Computed values

Formula, Symmetry, System, Method, Remark, Result, experiment
rhombohedral HgGa2Se2, No. 166, -, DFT-HSE06, doubtful: it relaxed to a cell whose proportions differ from the given one's by over 8%, ΔEf -0.5 eV atom⁻¹, -
CmNi2, Fd-3m, -, PBEsol+SOC, not the ground state, "near-Fermi-level density of states (DOS, window half-width ≈ 0.2 eV) 0.431 states/eV per atom; highest spin magnetic moment among all atomic sites 6.266 Bohr magnetons; maximum absolute site-resolved orbital moment m_orb 0.111 Bohr magnetons", -
cubic BaSrAuP, No. 216, -, WC, -, electron band mass 0.14 m0, -
MgAu2SnTe4, I-4, -, DFT-PBEsol, -, Voigt–Reuss–Hill shear modulus 13.22 GPa; VRH-averaged elastic modulus E 36.32 GPa; elastic modulus C11 58.39 GPa; elastic modulus C12 42.28 GPa; elastic modulus C13 42.40 GPa; elastic modulus C33 58.65 GPa, -
hexagonal LaNi3Cu2, No. 191, under biaxial strain of +2.4% in the (0001) plane, DFT-r2SCAN, -, atomic volume 15 Å³/atom, -
tetragonal NbMoRh2Al4, No. 115, -, DFT-HSE06, -, calculated VBM–CBM gap 0.0 eV, -
orthorhombic bismuth oxyselenide (Bi2O2Se), No. 71, -, DFT-r2SCAN, without LO-TO splitting, highest-frequency Γ mode without LO–TO splitting 338 cm⁻¹, -
monoclinic GeSn2Si, No. 8, -, DFT-HSE06, -, atomic volume 30 Å³/atom, -
monoclinic Sn5SeTe4, No. 12, -, DFT-PBEsol, -, Voigt–Reuss–Hill shear modulus 30.51 GPa; VRH-averaged elastic modulus E 75.70 GPa; maximum zone-centre vibrational frequency of the computational cell 121.7 cm⁻¹; Poisson's ratio (Voigt–Reuss–Hill average) 0.240; longitudinal acoustic velocity (polycrystalline average) 3.697 km s⁻¹; S-wave velocity of the polycrystalline material 2.161 km s⁻¹, -
monoclinic La3Y2LuSb3Bi3, No. 8, -, optB88-vdW, doubtful: it includes the strain energy of another functional's geometry, ΔEf -1.1 eV atom⁻¹, -
NiZnTe, P4/nmm, -, DFT-r2SCAN, -, crystallographic density Dx 8.020 g/cc; mean nearest-neighbor separation 2.580 Å; lattice parameter along the a axis 4.252 Å; c-axis length 5.764 Å; average Zn-site bond length (10 nearest neighbors) 2.798 Å, -
tetragonal MgLuNO, No. 123, using the MgScNO cell parameters, DFT-HSE06, -, calculated Eg (direct) 1.540 eV, -
tetragonal ZrSi3C4, No. 115, -, DFT-r2SCAN, doubtful, average electronic part of the relative permittivity 9.351; n∞ (orientational average) 3.058, -
orthorhombic Y2Au2Sn, No. 71, -, DFT-PBEsol, -, lowest ω_opt(Γ) (< 0 if imaginary) 27.96 cm⁻¹, -
monoclinic CsRbSn2O3, No. 5, -, DFT-PBEsol, -, atomic volume 24 Å³/atom, -
tetragonal LuGa4N5, No. 87, -, r²SCAN+D3(BJ)-ATM, -, directionally averaged hole effective mass (harmonic mean) 0.454 m0, -
NaBC, P63/mmc, -, r²SCAN+D3(BJ)-ATM, -, lowest ω_opt(Γ) (< 0 if imaginary) 165.0 cm⁻¹; average electronic part of the relative permittivity 7.780; n∞ (orientational average) 2.789, -
Zn2GeSiAs4, I-42m, -, DFT-PBEsol, -, atomic volume 22 Å³/atom, -
rhombohedral Hg7S5Te2, No. 160, -, HSE03, -, calculated VBM–CBM gap 0.0 eV, -
tetragonal Mg2STe, No. 122, -, DSH, -, calculated VBM–CBM gap 4.0 eV, -
tetragonal Ti2Ge, No. 140, -, rev-vdW-DF2, -, atomic volume 16 Å³/atom, -
orthorhombic scandium digermanide (ScGe2), No. 63, under biaxial strain of -1% in the (001) plane, DFT-HSE06, -, atomic volume 18 Å³/atom, -
AgAlS2, R-3m, -3.6% uniaxial strain along [1-100], HSE06+BSE, -, refractive index at 589 nm including excitonic effects 2.934, "unstrained AgAlS2 (chalcopyrite, I-42d): refractive index = 2.3"
chalcopyrite AgInS2, I-42d, -1% uniaxial strain along [100], HISS, without LO-TO splitting, highest-frequency Γ mode without LO–TO splitting 349 cm⁻¹, -